First-principles data

According to r2SCAN, CdAlSbS [R3m] has a harmonic average of the effective mass of holes over crystal directions of 0.227 m0.

According to HSE12s, rhombohedral chromium aluminum chloride (CrAlCl6) [#148] has a θD from the mean sound velocity of 412.9 K.

According to HSE06, Cd3SeTe2 [C2/c] (remark: doubtful: it includes the strain energy of another functional's geometry) has an E_form of -0.5 eV per atom.

According to r2SCAN, tetragonal HfTiPdCu intermetallic [#99] has a mean atomic volume of 16 Å3/atom.